Calculated properties

r2SCAN + a Boltzmann-Landauer line model run on polycrystalline CsCl-type IrAl interconnect line with no liner, trench depth = 2 × width, 295 K, diffuse wall scattering, grains as long as the line is wide (remark: not checked against measurements; some of the line model's inputs missed their lab checks; the comparison may favor copper; the functionals differ widely on the bulk resistivity; the grain boundaries' resistance may not be converged) finished: ratio of its resistance to that of a Cu line with a 1 nm liner (10 nm wide trench) = 8.51, ratio of its resistance to that of a Cu line with a 1 nm liner (20 nm wide trench) = 9.37, ratio of its resistance to that of a Cu line with a 1 nm liner (50 nm wide trench) = 7.91